Compound, Space group, Case, experiment, Method, Calculated bandgap [eV]
tetragonal MnCo₃Pt₂Ni₂, No. 115, under 4 GPa pressure, -, LDA, 0.0
orthorhombic Li₂HgSnS₂Se₂, No. 42, -, -, QSGW, 2.7
4H-zinc sulfide, -, +2% strain applied along the [0001] axis, "unstrained ZnS (4H, P63mc): band gap 3.85 eV", PBEsol, 2.0
tetragonal potassium hexafluoroaluminate, No. 139, -, -, vdW-DF-cx, 5.9